DFT results

tetragonal Zn$_2$Au$_2$Y (I4/mmm, tetragonal) by r2SCAN meta-GGA → interband imaginary permittivity ε″ at 0.5 eV 73, interband imaginary permittivity ε″ at 0.75 eV 29, interband imaginary permittivity ε″ at 1 eV 20, interband imaginary permittivity ε″ at 1.25 eV 23, interband imaginary permittivity ε″ at 1.5 eV 18, interband imaginary permittivity ε″ at 2 eV 7.2
Ca8Zn2Al (Immm) by r2SCAN meta-GGA → interband imaginary permittivity ε″ at 3 eV 4.2, interband imaginary permittivity ε″ at 5 eV 3.3
tetragonal Au$_4$Cu$_2$Ca (I4/mmm, tetragonal) by r2SCAN meta-GGA → interband imaginary permittivity ε″ at 3 eV 8.2, interband imaginary permittivity ε″ at 5 eV 5.6
Y2IrSn6 (Cmmm) by r2SCAN meta-GGA → interband imaginary permittivity ε″ at 0.5 eV 76, interband imaginary permittivity ε″ at 0.75 eV 48, interband imaginary permittivity ε″ at 1 eV 25, interband imaginary permittivity ε″ at 1.25 eV 20, interband imaginary permittivity ε″ at 1.5 eV 19, interband imaginary permittivity ε″ at 2 eV 18